Calculated properties

- F-adsorbed NiSi(001) (MnP prototype, Si-terminated, one adsorbate atom per supercell), cleavage plane chosen to leave the surface layer 0.59 Å above the adjacent (Ni) layer, 103 Å² in-plane cell: r²SCAN (remark: the bare face reconstructs in this cell) avg. Si-F bond length, deposit–substrate 1.60 angstrom